Task: estimate the SevenNet-l3i5 (machine-learned potential) result for AgCuK4P2 (C2/m, no. 12).
Answer: volume per atom 27.9 A^3/atom

Task: estimate the PET-MAD-S 1.6 (machine-learned potential) result for AgSn2As2 (R-3m) (remark: without LO-TO splitting).
Answer: maximum zone-center phonon frequency (no LO-TO splitting) 182 cm^-1

Task: estimate the r2SCAN result for Na3CoNi4O8 (C2/m).
Answer: largest single-site spin moment (m_max) 1.600 μB

Q: What does LDA give for PtNi3Si4 (R3) (at 12 GPa)?
A: The relative volume variation is -5.005 %.

Task: estimate the HSE06@PBE result for Br2I2MgZn (Pmm2, no. 25).
Answer: calculated minimum vertical band gap 3.507 eV

Q: What does HSE06 give for GeTi (F-43m, no. 216) (remark: doubtful: the step to a band edge, which was taken from another method's bands, may not hold here)?
A: The calculated Eg is 0.72 eV.

Task: estimate the MACE-MPA-0 (machine-learned potential) result for Hf3NbO8 (I-42m, no. 121).
Answer: elastic stiffness coefficient c11 420.1 GPa, elastic stiffness coefficient c12 155.4 GPa, elastic stiffness coefficient c13 105.2 GPa, elastic stiffness coefficient c33 325.3 GPa and elastic stiffness coefficient c44 6.87 GPa

Task: estimate the PBE result for ordered In0.5Ga1.5O3 (Cm, no. 8) (+2.4% uniaxial strain along [001]).
Answer: strain energy Es 3.905 meV/atom and σ (uniaxial, tension positive) 4.547 GPa